First-principles data

Task: estimate the HSE06 hybrid DFT result for PtCu2Al (F-43m).
Answer: volume 13 Å³ per atom